LuGa4AlP6 [P3m1] by DFT (PBEsol) -> computed band gap 1.09 eV
Sc4NO3 [Pm-3m] by hybrid DFT (HSE06) -> formation enthalpy -2.79 eV/atom
RbLi2YCl6 [R-3], P = 6 GPa by DFT (r2SCAN) (remark: without LO-TO splitting) -> highest Γ-point phonon frequency 374 cm⁻¹
TiCo4Al3 [I4/mmm] by optB88-vdW+SOC -> net magnetic moment μ 0.11 μB per atom
SrTaIr [P4/nmm] by HSE12s -> density of electronic states g(E) within roughly 0.2 eV on either side of the Fermi level 0.582 states/eV per atom
Na3Ca3AsSb2 [P-62m] by DD-r²SCANH -> computed band gap 2.22 eV
ZrIrCoAl [F-43m] by DFT (PBEsol) (remark: without LO-TO splitting) -> highest Γ-point phonon frequency 287 cm⁻¹
Ru2RhNiAl4 [Pmm2], uniaxially strained by -2% along [100] by vdW-DF2 -> average volume per atom 13.8 Å3/atom